- TiZrSnS₆ (Cm): r2SCAN+D3(BJ) (remark: doubtful: the cell and its end members may not have kept one structure) formation energy referenced to the C2/m phases of TiSn₂S₆ and TiZr₂S₆ 12.46 meV/atom